| compound | system | functional | remark | result |
|---|---|---|---|---|
| clean Rh(111) surface | C atom (in C5O5W; bonded to O and W, and to 3 Rh of the surface) of the adsorbed product of the step W(CO)5* → W(CO)4* + CO* (earlier: W(CO)6 dissociates at its bond to CO), surface coverage 1.01 nm⁻² | r2SCAN+rVV10 | the product may have lower forms | C–O bond length 1.24 Å; C–W bond length 2.71 Å; shortest C–Rh_surf bond distance 2.03 Å; max. C-Rh bond length (adsorbate-substrate) 2.05 Å; z − z(top heavy atom of the adsorbate-free surface) 1.4 Å |
| hydroxylated monoclinic HfO2(-111), with 2.3 terminal OH and 2.3 bridging OH per nm² | C atom (bonded to O and 2 C) of intact adsorbed hexafluoroacetylacetone (enol), coverage 0.76 per nm² | r2SCAN+rVV10 | at best metastable, as a reacted form is lower; a bond of the surface opens | C–O bond length 1.30 Å; lower end of the C–C bond-length range 1.35 Å; largest bond length d(C–C) 1.52 Å; z − z(top heavy atom of the adsorbate-free surface) 0.9 Å |